Simulation summary

Task: estimate the PBEsol+DMFT result for AlGaRu2 (space group P4/mmm).
Answer: largest lasting moment of a d shell in the paramagnet 0.147 μB, largest instantaneous moment of a d shell 1.439 μB and mass enhancement of the quasiparticles 1.215

Q: What does PBEsol+DMFT give for PtPd3Mn4 (space group I4/mmm) (-2.4% uniaxial strain along [100])?
A: The largest lasting moment of a d shell in the paramagnet is 3.948 μB and the largest instantaneous moment of a d shell is 4.038 μB.